At the r2SCAN+U level, orthorhombic FeVO3 in Pna2_1 shows a largest atomic moment of 3.83 μB, a magnetisation of 0.00 T and a lead of parallel spins over the best other order of -155 meV per magnetic atom. In the lab, FeVO3 (phase not stated) shows a saturation moment per atom of 0.03 μB (4.2 K, at 11 kG, weak net moment, vibrating coil magnetometer).